Calculated properties

When vacancy-compensated Sr-doped Pca2₁ Hf0.5Zr0.5O2, Sr on 3.12% of cation sites and vacancies on 1.56% of O sites ((111) film, 0% biaxial strain, one Zr16Hf15SrO63 SQS) is calculated with r2SCAN+rVV10, the average Bader charge of Sr is 1.59 e, the average Bader charge of Hf is 2.73 e, the average Bader charge of Zr is 2.69 e and the average Bader charge of O is -1.36 e.

When polar orthorhombic (Pca21) HfO2 with Sr on 3.12% of the cation sites and compensating vacancies on 1.56% of the O sites (clamped to the polar phase's (001) plane at +3% biaxial strain, in its own lowest orientation, one quasi-random Hf31SrO63 cell) is calculated with r2SCAN+rVV10, the average Bader charge of Sr is 1.60 e, the average Bader charge of Hf is 2.73 e and the average Bader charge of O is -1.37 e.

We ran r2SCAN+rVV10 on vacancy-compensated Sr-doped Pca2₁ ZrO2, Sr on 3.12% of cation sites and vacancies on 1.56% of O sites ((001) film, 0% biaxial strain, one Zr31SrO63 SQS) and found that its average Bader charge of Sr is 1.59 e, its average Bader charge of Zr is 2.69 e and its average Bader charge of O is -1.35 e.

When vacancy-compensated Sr-doped Pca2₁ Hf0.5Zr0.5O2, Sr on 6.25% of cation sites and vacancies on 3.12% of O sites ((111) film, +2% biaxial strain, one Hf15Zr15Sr2O62 SQS) is calculated with r2SCAN+rVV10, the average Bader charge of Sr is 1.60 e, the average Bader charge of Hf is 2.72 e, the average Bader charge of Zr is 2.68 e and the average Bader charge of O is -1.36 e.